DFT results

compound & case & method & remark & E_ads before reaction (negative = bound) [eV] & net reaction energy including product desorption, relative to the separated reactants [eV] & reaction energy from the separated reactants to the adsorbed products, before desorption [eV] & desorption energy (E_des) of the gas-phase product [eV] \\
\hline
F-terminated Si(100)-(2×1), one F per dimer atom & etch step (*Si)2(*SiF)Si• + CH3F(g) → (*Si)2(*SiF)SiF + CH3(g) (the dangling bond taking F from CH3F), A = 1.18 nm² per surface cell & HSE06-D3(BJ)//r²SCAN+rVV10 with a ωB97M-V cluster correction & not checked against measurements & -0.39 & -0.85 & -1.00 & 0.15 \\